the reaction RhO(acac)* → Rh(acac)* + O* on Rh(111) (acac: acetylacetonate) was studied in rev-vdW-DF2, where its transition-state Rh–O bond length for the bond being broken equals 2.59 Å, its abs(ν_imag) at the TS, rigid slab equals 97 cm^-1, its transition-state net Bader charge of the adsorbate equals -0.58 e and its E_ZPE(TS) − E_ZPE(IS) equals -0.04 eV.